HSE06 predicts that the Zn_Al–C_Al center in α-Al₂O₃ [No. 167] (charge +1, spin 1/2, about C1 symmetry, nucleus: Al with 6 O at 1.86 to 1.96 Å, 1.91 Å from the atom with the most spin) (remark: the isotropic part lacks core polarization) has an isotropic hyperfine parameter a for ²⁷Al of -16.1 MHz and an axial part b of the aluminum-27 hyperfine interaction (A∥ = A_iso + 2b) of 1.07 MHz.
PBE0-D3(BJ) on r²SCAN+rVV10 geometries predicts that the reaction Al-O + CH3OH → Al-OCH3 + H-O of one molecule with one Al-O bond in amorphous LaAlO3 (at one 1.81 Å bond picked as typical, with the attacked Al bonded to 4 O, and the leaving O to 2 Al and 2 La at angles of 94°, 97° and 158° to the bond) (remark: barely checked against measurements; a learned potential made the glass; other bonds change too; probably about 0.2 eV too low, to judge by coupled cluster on molecules; the search is unsure in glasses with a metal; the attacked bond doesn't fully break) has a TS energy (relative to the isolated molecule and bare glass) of 2.66 eV.
PBEsol predicts that Mg_3 cluster on the clean Ta-terminated θ-TaN(0001) surface (lowest form found, unreacted with the surface) (remark: the same calculation in r2SCAN+rVV10 missed its lab check) has a cluster binding energy per atom vs. separated adatoms on the surface (positive = bound) of -0.07 eV, an energy to remove one atom from the cluster as an isolated adatom of -0.08 eV, a formation energy per metal atom (reference: bulk metal) of -0.62 eV and a cluster binding energy per atom with respect to atoms in vacuum (> 0 if bound) of 2.34 eV.
rev-vdW-DF2 predicts that Zr(CH₂) adsorbed on Al-terminated D023-ZrAl₃(110) has a net charge of the adsorbed species by Bader analysis of -0.58 e, a ΔΦ (after minus before adsorption) at one adsorbate per 1.47 nm² of -0.41 eV and a top harmonic vibrational frequency of the adsorbed species of 2990 cm^-1.
r²SCAN gives an O atom (bonded to 3 In and 1 Zn; 3.44 Å from the defect) at an O vacancy (charge +2; the missing O was bonded to 3 In and 1 Zn; nearest metals In at 2.5 Å, In at 2.6 Å, Zn at 2.7 Å, In at 2.9 Å and In at 3.4 Å) in a-InGaZnO (In:Ga:Zn = 3:1:1) (remark: not checked against measurements; a learned potential made the glass; without the cell's charged background, about 0.2 eV higher per unit of positive charge; with the core hole its sign may differ) an O 1s binding energy shift without final-state effects, relative to the O average in the defect-free film of 0.87 eV and an initial-state O 1s core-level binding energy shift relative to the same atom in the defect-free structure of 0.48 eV.
one-shot HSE06 on r²SCAN+rVV10 orbitals and geometries predicts that a Pca2_1 HfO₂ (101) slab in vacuum (8 cation layers) (polar axis c, with 5 H2O taken up on each face per 36 Å² cell) (remark: not checked against measurements; includes the effect of the field from its faces' net charge) has a slab energy in excess of the bulk crystal and free H₂O at 0 K, divided by the total area of both surfaces of -0.427 J/m2 and a formation energy relative to monoclinic P21/c bulk and gas-phase H₂O at 0 K of -49.3 meV per cation.
ωB97M-V/SMD//B3LYP-D4 gives the aqueous oxidation of the Si-Si bond of Si(NH2)3-SiH3 (a cluster model of silicon-rich nitride) by HO2⁻ (3 further explicit waters, etchant at 1 mol/L, multistep oxidation) (remark: this method missed its lab check) a reactant complex (RC) electronic energy relative to infinitely separated reactants of -45.7 kJ/mol, an electronic energy of transition state 1 (silicon–oxygen bond formation) referenced to the infinitely separated reactants of -31.6 kJ/mol, an electronic energy of the intermediate (IM, adduct) relative to the separated-reactant asymptote of -55.9 kJ/mol, an electronic energy of the second transition state relative to the separated reactants (Si-O forms, Si-Si breaks and O-O breaks) of -39.9 kJ/mol and a product complex (PC) electronic energy relative to infinitely separated reactants of -613.8 kJ/mol.
harmonic transition-state theory on RPBE//rev-vdW-DF2 gives the reaction Al(EtCp)(CH3)2* → Al(EtCp)(CH3)* + CH3* on Al-terminated NiAl(100) (remark: an adsorbate's ring lies on the surface, and has nearly left its metal) a log10(kf/s⁻¹) at 200 °C of 8.1, a log10(kf/s⁻¹) at 300 °C of 9.0, a log10(kf/s⁻¹) at 400 °C of 9.6 and a base-10 logarithm of the per-site reverse rate constant in s⁻¹ at 300 °C and unit coverages of 4.6.